First-principles data

| Crystal | Case | Functional | Remark | Binding energy of occupied level 16 (counted from the highest, with levels of like energy grouped) [eV] | Binding energy of occupied level 17 (counted from the highest, with levels of like energy grouped) [eV] | Binding energy of occupied level 18 (counted from the highest, with levels of like energy grouped) [eV] | Binding energy of occupied level 19 (counted from the highest, with levels of like energy grouped) [eV] | Binding energy of occupied level 20 (counted from the highest, with levels of like energy grouped) [eV] |
|---|---|---|---|---|---|---|---|---|
| gaseous Si(nBu)Cl3 | name: butyltrichlorosilane | G0W0@ωB97X-D3(BJ)//ωB97X-D3(BJ) | not checked against measurements | 21.2 | 23.7 | 25.3 | 25.6 | 26.4 |